DFT results

DFT (PBEsol) predicts that FePd3 (space group R-3m) has a mean atomic volume of 13.9 Å^3/atom.
HISS predicts that Hf2Ni2Sn(100) (space group P42/mnm) (film 7.0 angstroms in thickness) has a theoretical band gap of 0.00 eV.